First-principles data

Task: estimate the r2SCAN+rVV10 result for the ligand transfer F* + Al(CH3)3 → CH3* + AlF(CH3)2, which hands CH3 to the added Hf atom (originally bonded to 6 F) on HfF4(100) with one added HfF4 unit (1.52 nm² cell).
Answer: length of the new C-Hf bond in the product 2.16 Å